DFT results

vdW-DF3-opt1 gives CdHg2Te3 (Cmc21) a volume of 35 Å3/atom. GW (G₀W₀@PBE) predicts that CsTiO6Br (P312) (on the lattice of CsTiO6I) has a calculated smallest direct gap of 2.729 eV.